[r²SCAN] tetragonal Ga₄AgBa₂Ge₃ (P4̄m2): electrons per atom (filled shells, Ga 4p) = 2.2, band centre from the Fermi level (filled shells, Ga 4p) = -3.64 eV, electrons per atom (filled shells, Ge 4s) = 1.4, band centre from the Fermi level (filled shells, Ge 4s) = -8.66 eV, electrons per atom (filled shells, Ge 4p) = 3.0, band centre from the Fermi level (filled shells, Ge 4p) = -3.40 eV
[r²SCAN] orthorhombic Zn₈Au₂Cu₃ (Cmmm): states at the Fermi level per eV per atom of its element (Cu 3d) = 0.067, states at the Fermi level per eV per atom of its element (Au 5d) = 0.050, states at the Fermi level per eV per atom of its element (Zn 3d) = 0.006
[r²SCAN+rVV10] orthorhombic SnAg₂SrSe₄ (I222), recoil-free γ-ray resonance absorption by tin-119: isomer shift against CaSnO3 or SnO2 (Sn) = 1.61 mm/s, quadrupole splitting (Sn) = -0.10 mm/s, field gradient Vzz (Sn) = 1.14 ×10²¹ V/m², field gradient's asymmetry (Sn) = 0.70
[r²SCAN] Sc7Zr3 (C2/m): volume = 24 Å³/atom
[r²SCAN] monoclinic Pu₂ThCa₃N₆ (C2/m): sizes of spin moments (with spin-orbit coupling, Pu) = 3.53 μB, net spin moment (with spin-orbit coupling) = 7.70 μB per formula unit
[r²SCAN] orthorhombic Cu₂Ca₂As₃ (Cmcm): mean interband ε2 from 800 to 2500 nm = 13
[r²SCAN+U] triclinic NiNb₃P₆O₂₄ (P1): other spins edge below the valence band top = 0.29 eV, other spins edge above the conduction band bottom = 2.34 eV
[r²SCAN] orthorhombic Ga₄Mg₄Ca₃ (Immm): mean Bader basin volume (Ca) = 15.8 Å³, mean Bader basin volume (Mg) = 9.0 Å³, mean Bader basin volume (Ga) = 43.8 Å³
[r²SCAN+rVV10] cubic GeF₄ (I4̄3m): field gradient Vzz (Ge) = 0.00 ×10²¹ V/m², field gradient Vzz (F) = 18.4 ×10²¹ V/m², field gradient's asymmetry (F) = 0.00
[r²SCAN] trigonal SrGeIrO₆ (P3̄1c): electrons per atom (filled shells, O 2p) = 4.9, band centre from the valence band top (filled shells, O 2p) = -3.08 eV
[r²SCAN] monoclinic In₅Rh₂Sc₄ (P2/m): absorption of a small sphere in water (400 to 700 nm) = 18 μm²/μm³, absorption of a small sphere in water (700 to 1350 nm) = 4.8 μm²/μm³
[r²SCAN] orthorhombic AuAgMg (Cmcm): elastic constant (C11) = 115 GPa, elastic constant (C12) = 89.2 GPa, elastic constant (C13) = 95.6 GPa, elastic constant (C22) = 129 GPa, elastic constant (C23) = 70.2 GPa, elastic constant (C33) = 128 GPa
[r²SCAN] tetragonal BiZn₂Pd₉ (P4/mmm): elastic constant (C11) = 185 GPa, elastic constant (C12) = 145 GPa, elastic constant (C13) = 148 GPa, elastic constant (C33) = 181 GPa, elastic constant (C44) = 60.6 GPa, elastic constant (C66) = 54.9 GPa
[r²SCAN] ZrMnIr2 (P4/mmm): resistivity times mean free path along worst axis = 19.8 ×10⁻¹⁶ Ω m²
[r²SCAN+rVV10] monoclinic Bi₂DyTl₃S₆ (C2/m): distance to the next valence band = 0.65 eV
[r²SCAN] monoclinic Bi₂GaAu₄Sb (P2/m): computed band gap = 0.0 eV